First-principles data

tetragonal TaW3 (No. 123) was studied in PBEsol + spin-orbit coupling, where its Tc (μ* = 0.10) equals 0.00 K and its Tc (μ* = 0.16) equals 0.00 K. monoclinic Sr3Ag2In4 (No. 12) was studied in DFT (r2SCAN), where its Tc (μ* = 0.10) equals 0.13 K and its Tc (μ* = 0.16) equals 0.00 K. cubic Ba2ZrNbO6 (No. 225) was studied in DFT (r2SCAN), where its Tc (μ* = 0.10) equals 0.00 K and its Tc (μ* = 0.16) equals 0.00 K. orthorhombic YAlSi (No. 63) was studied in DFT (r2SCAN), where its Tc (μ* = 0.10) equals 0.00 K and its Tc (μ* = 0.16) equals 0.00 K. orthorhombic Zr2TaNbGe2 (No. 71) was studied in DFT (r2SCAN), where its Tc (μ* = 0.10) equals 0.00 K and its Tc (μ* = 0.16) equals 0.00 K. Within PBEsol + spin-orbit coupling, tetragonal ScRhIrSi2 (No. 119) is found to have a Tc (μ* = 0.10) of 0.19 K and a Tc (μ* = 0.16) of 0.00 K. cubic Ca3Ir4Ge4 (No. 217) was studied in DFT (r2SCAN), where its Tc (μ* = 0.10) equals 6.6 K and its Tc (μ* = 0.16) equals 3.7 K. hexagonal CaCu5 (No. 191) was studied in DFT (r2SCAN), where its Tc (μ* = 0.10) equals 0.00 K and its Tc (μ* = 0.16) equals 0.00 K. A15 Ta3Sn was studied in DFT (r2SCAN), where its Tc (μ* = 0.10) equals 22 K and its Tc (μ* = 0.16) equals 18 K. Within DFT (r2SCAN), Y2HfN3 (P-3m1) is found to have a Tc (μ* = 0.10) of 1.1 K and a Tc (μ* = 0.16) of 0.11 K. Within PBEsol + spin-orbit coupling, cubic CaAu5 (No. 216) is found to have a Tc (μ* = 0.10) of 0.27 K and a Tc (μ* = 0.16) of 0.00 K. Within DFT (r2SCAN), L12 TiPt3 is found to have a Tc (μ* = 0.10) of 0.00 K and a Tc (μ* = 0.16) of 0.00 K. tetragonal Nb5Sb4 (No. 87) was studied in DFT (r2SCAN), where its Tc (μ* = 0.10) equals 0.39 K and its Tc (μ* = 0.16) equals 0.00 K. Within PBEsol + spin-orbit coupling, rock-salt scandium monoantimonide is found to have a Tc (μ* = 0.10) of 0.00 K and a Tc (μ* = 0.16) of 0.00 K. orthorhombic NiIr2 (No. 71) was studied in PBEsol + spin-orbit coupling, where its Tc (μ* = 0.10) equals 0.29 K and its Tc (μ* = 0.16) equals 0.00 K. Within DFT (r2SCAN), hexagonal BaPd3Ag2 (No. 191) is found to have a Tc (μ* = 0.10) of 0.00 K and a Tc (μ* = 0.16) of 0.00 K. Within PBEsol + spin-orbit coupling, trigonal Rb2Hg7 (No. 164) is found to have a Tc (μ* = 0.10) of 1.6 K and a Tc (μ* = 0.16) of 0.87 K. Within PBEsol + spin-orbit coupling, tetragonal MgPd6Bi (No. 123) is found to have a Tc (μ* = 0.10) of 0.00 K and a Tc (μ* = 0.16) of 0.00 K. Within PBEsol + spin-orbit coupling, tetragonal CaIr2Si2 (No. 139) is found to have a Tc (μ* = 0.10) of 0.00 K and a Tc (μ* = 0.16) of 0.00 K. orthorhombic SrNi2Si (No. 59) was studied in DFT (r2SCAN), where its Tc (μ* = 0.10) equals 0.00 K and its Tc (μ* = 0.16) equals 0.00 K. FeSi-type ZrSb was studied in DFT (r2SCAN), where its Tc (μ* = 0.10) equals 0.00 K and its Tc (μ* = 0.16) equals 0.00 K. TiW3 (P4/mmm) was studied in PBEsol + spin-orbit coupling, where its Tc (μ* = 0.10) equals 0.93 K and its Tc (μ* = 0.16) equals 0.14 K. Within PBEsol + spin-orbit coupling, orthorhombic TaNbPt2 (No. 65) is found to have a Tc (μ* = 0.10) of 0.23 K and a Tc (μ* = 0.16) of 0.00 K. Within PBEsol + spin-orbit coupling, L12 TaIr3 is found to have a Tc (μ* = 0.10) of 0.00 K and a Tc (μ* = 0.16) of 0.00 K. CdI2-type rhodium ditelluride was studied in DFT (r2SCAN), where its Tc (μ* = 0.10) equals 5.0 K and its Tc (μ* = 0.16) equals 3.0 K. Within DFT (r2SCAN), Heusler MgNi2In (No. 225) is found to have a Tc (μ* = 0.10) of 0.00 K and a Tc (μ* = 0.16) of 0.00 K. cubic WMo3 (No. 225) was studied in PBEsol + spin-orbit coupling, where its Tc (μ* = 0.10) equals 0.75 K and its Tc (μ* = 0.16) equals 0.00 K. Within PBEsol + spin-orbit coupling, hexagonal Li2IrSi3 (No. 194) is found to have a Tc (μ* = 0.10) of 3.0 K and a Tc (μ* = 0.16) of 0.87 K. luberoite (Pt5Se4) was studied in DFT (PBEsol), where its Tc (μ* = 0.10) equals 0.00 K and its Tc (μ* = 0.16) equals 0.00 K. monoclinic Co2Al9 (No. 14) was studied in DFT (r2SCAN), where its Tc (μ* = 0.10) equals 0.00 K and its Tc (μ* = 0.16) equals 0.00 K. Within DFT (r2SCAN), C40 niobium disilicide is found to have a Tc (μ* = 0.10) of 0.67 K and a Tc (μ* = 0.16) of 0.00 K. Within DFT (r2SCAN), cubic Ba3BiO (No. 221) is found to have a Tc (μ* = 0.10) of 0.44 K and a Tc (μ* = 0.16) of 0.00 K.